With r2SCAN, we obtain for orthorhombic Mn<sub>2</sub>CoB<sub>4</sub> in Pmmm, orthorhombic a bulk modulus of 221 GPa.

Calculations on triclinic SrAcFeTaO<sub>6</sub> in P1, triclinic with r2SCAN+U yield a bulk modulus of 152 GPa.

Calculations on HfMnB4 in Pbam with r2SCAN yield a bulk modulus of 242 GPa.

With PBEsol, we obtain for rhombohedral Co<sub>3</sub>Ga<sub>2</sub> in R-3m, rhombohedral a bulk modulus of 188 GPa.

Calculations on cubic Ni<sub>2</sub>AlSi in Fm-3m, cubic with r2SCAN yield a bulk modulus of 203 GPa.

Calculations on Mn4Co3Ni in P4/mmm with r2SCAN yield a bulk modulus of 137 GPa.

With r2SCAN+rVV10, we obtain for monoclinic Cs<sub>3</sub>Cd<sub>2</sub>VS<sub>6</sub> in C2/c, monoclinic a bulk modulus of 17 GPa.

With r2SCAN+rVV10, we obtain for MgHgZn2Te4 in I-42m a bulk modulus of 46 GPa.